Q: What does r²SCAN + one-dimensional multiphonon theory with HSE06 coupling give for a vacancy on the Si sublattice adjacent to a B-on-C substitution in 4H-SiC (P6₃mc) (on the hexagonal site of Si and the quasi-cubic site of C, net spin 2 μB at charge -1 and 1 μB at charge -2) (remark: the same atoms are lower as another defect; from an extrapolated curve; such values missed their lab check badly, and real capture can be far faster)?
A: The direct NMP electron capture cross section, 300 K, charge state -1 is 2.2e-18 cm².

Task: estimate the HISS result for a Lu-on-Hf substitution adjacent to an In-on-Hf substitution in baddeleyite-type HfO₂ (net spin 0 μB at charge 0 and 1 μB at charge -1) (remark: one charge is never the lowest (negative U); this method missed its lab check).
Answer: (-1/0) acceptor level above the valence band 2.17 eV and (-1/0) acceptor level below the conduction band 4.40 eV

Task: estimate the RPBE-D3(0) on r²SCAN+rVV10 geometries result for one H atom on free-standing monolayer H-phase MoS₂ with a single S → O substitution in the upper S layer (remark: r2SCAN+rVV10 missed the one such barrier measured; the atom probably desorbs more easily than it passes; partly strain, at r2SCAN+rVV10's lattice constant).
Answer: above-to-below crossing barrier from the landing site 1.38 eV and activation energy for crossing the sheet upward from its landing site 0.97 eV

Q: What does r²SCAN give for the N self-interstitial adjacent to a Zr-on-Al substitution in AlN (in its lowest form at each charge) (remark: not checked against measurements)?
A: The lowest eigenvalue of the elastic dipole tensor in charge state +1, with the Fermi level at the VBM (positive for lattice expansion) is 20.4 eV, the elastic dipole tensor, middle principal component, q = +1, EF at VBM, positive if the defect expands the lattice is 22.0 eV and the P1 in the +1 charge state for EF = Ev (elastic dipole principal values ordered P1 ≥ P2 ≥ P3, positive for dilatation of the crystal) is 31.7 eV.

Task: estimate the r²SCAN+rVV10 result for the reaction Y-O + HBr → Y-Br + H-O of one molecule with one Y-O bond in amorphous Y₂O₃ network (at one 2.21 Å bond picked as typical, with the attacked Y bonded to 6 O, and the leaving O to 4 Y at angles of 100°, 104° and 123° to the bond) (remark: a learned potential made the glass; other bonds change too; the molecule falls apart with no barrier; the attacked bond doesn't fully break).
Answer: ZPE(products) − ZPE(free reactant molecule) − ZPE(empty glass) 0.17 eV

Q: What does r²SCAN on HSE06 geometries give for a Fe-on-Ga substitution adjacent to a F-on-O substitution in β-Ga₂O₃ (charge +1, spin 5/2, on the O site with 3 Ga at a mean 1.91 Å and the Ga site with 6 O at a mean 2.00 Å, about C1 symmetry, nucleus: O with 2 Ga at 1.84 to 1.85 Å and 1 Fe at 1.93 Å, 1.93 Å from the atom with the most spin)?
A: The ¹⁷O quadrupole coupling constant is 5.38 MHz and the atomic spin population (Voronoi partitioning) is 0.146 electrons.

Task: estimate the HSE06 ΔSCF on r²SCAN+rVV10 geometries result for a surface O atom (bonded to 3 Cu, and to Hf of the adsorbate; 0.1 Å above the adsorbate-free surface's top heavy atom) beside reacted Hf(MeCp)2Me(OMe) (split into C13H17HfO (on O) and CH3 (on Cu)) on bare Cu2O(111) (coverage 0.81 per nm²) (remark: its lab check passed, but had no case like this; another termination may be more stable; the surface is metastable, as it has a lower form; includes a rearrangement of the slab; other products may be lower).
Answer: O 1s binding energy (referenced to the vacuum level of the adsorbate-free surface, calibrated to one measured line) 536.05 eV and XPS chemical shift of O 1s from the substrate component 0.38 eV

Task: estimate the r²SCAN result for a vacancy on the O sublattice adjacent to a Ca-on-Al substitution in sapphire (Al₂O₃) (charge +1).
Answer: net atomic charge from Bader analysis for one Al atom 2.7 Å from the center of the defect 2.48 e, net atomic charge from Bader analysis for one O atom 2.7 Å from the center of the defect -1.67 e, net atomic charge from Bader analysis for one O atom 2.8 Å from the center of the defect -1.67 e, net atomic charge from Bader analysis for one O atom 3.0 Å from the center of the defect -1.67 e, O Bader charge averaged over 3 atoms located 3.1 Å from the center of the defect -1.67 e and net atomic charge from Bader analysis for one O atom 4.3 Å from the center of the defect -1.68 e

Task: estimate the HSE result for Al on In's site with added F near the interface of amorphous HfO2 on amorphous In2O3 (0.3 Å into the amorphous In2O3 from interface 1) (remark: one site in one model; the passivant doesn't stay bonded at the defect; includes a wider rearrangement of the stack; its depth differs with its charge; not checked against measurements).
Answer: F binding energy with EF at the valence band edge of a-In₂O₃ (free-atom reference, positive = bound) 2.48 eV

Task: estimate the PBEsol + harmonic transition-state theory on rescaled RPBE geometries and vibrations result for Heᵢ diffusion in Co (P6₃/mmc) (ferromagnetic, in the slowest direction, within the (001) plane) (remark: not checked against measurements; rough, as the barrier is comparable to kT; most of the impurity would be trapped at vacancies, so a measured diffusivity would be lower).
Answer: log₁₀ D (D in m²/s) at 100 °C -8.9, log₁₀ D (D in m²/s) at 400 °C -7.9, log₁₀ D (D in m²/s) at 800 °C -7.4, effective activation energy of diffusivity, −kB d(ln D)/d(1/T), at 400 °C 0.17 eV and log10 D0 (D0 in m²/s, T = 400 °C) -6.6

Q: What does HSE06 ΔSCF on r²SCAN+rVV10 geometries give for an I atom (bonded to Si, and to Ga of the surface; one of 2 alike) of intact adsorbed SiH2I2 on clean GaN(101̄0) surface (coverage 1.01 per nm²) (remark: its lab check passed, but had no case like this; at best metastable, as a reacted form is lower)?
A: The I 3d5/2 binding energy (referenced to the vacuum level of the adsorbate-free surface, calibrated to one measured line) is 626.44 eV.

Q: What does harmonic transition-state theory on rev-vdW-DF2 give for acac release from adsorbed SiCl₃OC(CH₃)(CHC(CH₃)(O)) to give adsorbed acac and adsorbed SiCl₃ on Ni/Si-terminated NiSi(010) (axes b < a < c) (acac: acetylacetonate) (remark: this method missed its lab check on barriers; the path may rise further; only an estimate, as no saddle converged)?
A: The common logarithm of the rate constant of the back reaction in s⁻¹ per site, at 300 °C and unit coverages is -0.5 and the log₁₀ of the surface reaction probability per collision from the gas phase at 300 °C is 0.0.